First-principles data

a-InGaZnO4 (6.9 OH/nm²), surface Ga atom (bonded to 3 O, and to N of the adsorbate; 1.2 Å below the adsorbate-free surface's top heavy atom) beside the adsorbed product of the step O-Zr(NEtMe)3* + H2O → O-Zr(NEtMe)2(OH)* + HNEtMe (earlier: Zr(NEtMe)4 binds at O-H and loses NEtMe as HNEtMe), adsorbate coverage of 0.86 per nm²
functional: PBEsol ΔSCF on r2SCAN+rVV10 geometries
remark: its lab check passed, but had no case like this; one small patch, and a learned potential made the glass; the surface is metastable, as it has a lower form; its calibration, in a metal, may not carry over; the product may have lower forms
Ga 2p3/2 core ionization energy (relative to the vacuum level of the surface with no adsorbate, calibrated using one experimental peak): 1121.85 eV